Calculated properties

intermetallic Hf₂NiPdSn₂ (Pm) / r²SCAN / CBM effective mass 0.60 m_0
C₁₆H₁₈ClNO₃ (P-1) / r2SCAN+rVV10 / CBM effective mass 7.20 m_0
BaAg₂SnSe₂S₂ (C2) / r2SCAN+rVV10 / CBM effective mass 0.29 m_0
AuV2S4 (Imm2) / r²SCAN / CBM effective mass 5.10 m_0
dicalcium cuprate (Immm) / r²SCAN / CBM effective mass 1.70 m_0
Cs₂Ag₂ZrSe₂S₂ (C2) / r2SCAN+rVV10 / CBM effective mass 0.62 m_0
rubidium hexafluoroantimonate (R-3) / r²SCAN / CBM effective mass 0.87 m_0
Mg₂Ga₂Te₂S₃ (P-3m1) / r2SCAN+rVV10 / CBM effective mass 0.32 m_0
MgRh₂O₄ (magnesium rhodium oxide) (Pnma) / r²SCAN / CBM effective mass 1.40 m_0
Rb₂NaAgSe₂ (rubidium sodium silver selenide) (Ibam) / r2SCAN+rVV10 / CBM effective mass 0.24 m_0
LiInSiO₄ olivine / r²SCAN / CBM effective mass 0.42 m_0
RbK(NH₂)₂ (Pm) / r2SCAN+rVV10 / CBM effective mass 0.44 m_0
Na₃AuS₂ (sodium gold sulfide) (R-3c) / r²SCAN / CBM effective mass 0.47 m_0
K₂TlLaO₄ (potassium thallium lanthanum oxide) (P2/m) / r²SCAN / CBM effective mass 0.39 m_0
C₈H₁₂O₆P₂ (P2₁/c) / r2SCAN+rVV10 / CBM effective mass 4.10 m_0
Li₂BaGeTeS₃ (Cm) / r2SCAN+rVV10 / CBM effective mass 0.45 m_0